Calculated properties

[LDA] AuGa (Pnma), (210) surface: WF = 4.90 eV